Simulation summary

1. K2In2SiS4 [P21]: r²SCAN with independent particles and HSE06's gap, at long wavelengths long-wave birefringence by independent particles 0.173, long-wave refractive index by independent particles 2.32
2. HfZrO4 [P21/c]: r²SCAN with independent particles and HSE06's gap, at long wavelengths long-wave birefringence by independent particles 0.111, long-wave refractive index by independent particles 2.04